Computed values

Formula, Case, Method, Remark, Tensile (+) or compressive (−) surface stress along the cell's 5.43 Å axis [N/m], "Surface stress f_⊥ (perpendicular to the 5.43 Å cell edge, positive for tension) [N/m]", Shear surface stress abs(f_12) (axis 1 along the 5.43 Å lattice vector) [N/m]
"8-cation-layer CeO₂(110) slab (fluorite, Fm-3m) in vacuum", with 1 × (3 O replaced by 2 N) on each face per 42 Å² cell, r2SCAN+rVV10, not checked against measurements, -1.87, 0.44, 0.00